Crystal; Symmetry; System; Theory; Result
CdMg2ZnS4; P3m1; P3m1 order with 20% unlike pairs; DFT-HSE06; calculated band gap E_g 3.04 eV
rhombohedral Ta₃Co₃Al₂ intermetallic; R32, no. 155; -; N12; V/N 14.0 Å³ per atom